Computed values

Sc5SbBi4 in Immm
functional: PBEsol
DOS within ~0.4 eV of E_F: 0.233 states/eV per atom

Ga6AuCu5Mn6 in C2/m, two solute atoms near each other
functional: r2SCAN
DOS within ~0.4 eV of E_F: 0.425 states/eV per atom
DOS spin polarization near E_F: -51.39 %
total spin moment per cell: 44.69 μ_B
max. atomic spin moment m_s: 4.009 μ_B

PtNi3Nb8 in C2/m
functional: PBEsol
DOS within ~0.4 eV of E_F: 0.826 states/eV per atom
polycrystalline shear modulus in the Voigt-Reuss-Hill approximation: 70.21 GPa
polycrystalline Young's modulus (Hill): 189.0 GPa
highest Γ-point phonon frequency of the simulation cell: 260.8 cm-1
mixing energy relative to Nb2Pt and Nb2Ni in the Fmmm structure: 0.462 meV/atom
Hill-averaged Poisson ratio: 0.346

Rh3Ir7 in P-1
functional: r2SCAN
DOS within ~0.4 eV of E_F: 1.032 states/eV per atom